Calculated properties

Task: estimate the DFT-HSE06 result for CaTl$_2$I$_4$ (space group No. 12) (external pressure of 3 GPa).
Answer: calculated energy band gap 3.16 eV

Task: estimate the DFT-HSE06 result for FrK$_2$F$_3$ (space group No. 164).
Answer: calculated energy band gap 7.07 eV

Task: estimate the RS-DDH result for Li$_5$HF$_4$ (space group No. 166) ((0001) biaxial strain, ε$_∥$ = +3%, ε$_⊥$ = 0).
Answer: calculated energy band gap 8.58 eV

Q: What does DFT-HSE06 give for Zr$_3$In$_2$Si (space group No. 123) (lattice parameters set to Zr$_3$In$_2$Al values)?
A: The calculated energy band gap is 0.00 eV.

Task: estimate the r2SCAN+D3(BJ) result for CsKAuBi (space group No. 40).
Answer: calculated energy band gap 1.33 eV

Q: What does PBE0 give for BeCdSe$_2$ (space group No. 8) ((010) biaxial strain, ε = -0.75%)?
A: The calculated energy band gap is 3.23 eV.

Task: estimate the BEEF-vdW result for Mg$_2$La$_2$Pd (space group No. 139) ((001) biaxial strain, ε = +3%).
Answer: calculated energy band gap 0.00 eV

When ZnS (6H, P63mc) at ambient pressure is measured, the band gap is 3.84 eV.
Task: estimate the DFT-HSE06 result for 6H-zinc(II) sulfide (space group No. 186) (external pressure of 1.5 GPa).
Answer: calculated energy band gap 3.41 eV

Q: What does DFT-HSE06 give for Ge5SSeTe3 (space group Cm, #8) ((001)-plane biaxial strain: -1%)?
A: The calculated energy band gap is 0.78 eV.

Q: What does HSEsol give for YPt$_3$P (space group No. 99) ((001) biaxial strain, ε = -2%)?
A: The calculated energy band gap is 0.00 eV.

Measurements on CdF2 (Fm-3m) find a band gap of 8.0 eV (cubic fluorite).
Task: estimate the DFT-HSE06 result for fluorite CdF2 (space group Fm-3m).
Answer: calculated energy band gap 5.09 eV

Q: What does DFT-r2SCAN give for Ga$_4$Al$_2$N$_4$SbP (space group No. 8) ((100) biaxial strain, ε = +1.5%)?
A: The calculated energy band gap is 0.00 eV.

Task: estimate the DFT-HSE06 result for CdHgTe$_2$ (space group No. 31).
Answer: calculated energy band gap 0.74 eV

Q: What does DFT-HSE06 give for Cd2SeS (space group P-4m2) (1 + 1 superlattice)?
A: The calculated energy band gap is 1.76 eV.

Q: What does DFT (LDA) give for LiRhTe$_2$ (space group No. 164)?
A: The calculated energy band gap is 0.00 eV.

In the lab, Cu0.75Ni0.25 (alloy, Fm-3m) shows a band gap of 0 eV (metallic, no gap).
Task: estimate the DFT-HSE06 result for NiCu$_3$ (space group No. 221).
Answer: calculated energy band gap 0.00 eV

Q: What does DFT-HSE06 give for stannite-type silver zinc tin sulfide ((110) biaxial strain, ε$_∥$ = +1%, ε$_⊥$ = 0)?
A: The calculated energy band gap is 1.37 eV.

Task: estimate the mTASK result for KAgCl$_2$ (potassium dichloroargentate) (space group No. 166).
Answer: calculated energy band gap 5.81 eV

Task: estimate the WC result for SiSnO$_4$ (space group No. 14).
Answer: calculated energy band gap 1.99 eV

Q: What does r2SCAN+SOC give for Lu$_2$C$_3$N$_6$ (space group No. 155)?
A: The calculated energy band gap is 4.02 eV.

Task: estimate the evGW@r2SCAN result for Al$_5$P$_2$SbAs$_2$ (space group No. 5).
Answer: calculated energy band gap 2.20 eV

Q: What does DFT-HSE06 give for Ta2CSi (space group Pmn21)?
A: The calculated energy band gap is 0.00 eV.

Q: What does DFT-r2SCAN give for CsKRb$_2$Li$_4$Te$_4$ (space group No. 107) ((001) biaxial strain, ε = +0.75%)?
A: The calculated energy band gap is 2.86 eV.

Task: estimate the WC result for Ti$_4$ZnCoN$_2$ (space group No. 38).
Answer: calculated energy band gap 0.00 eV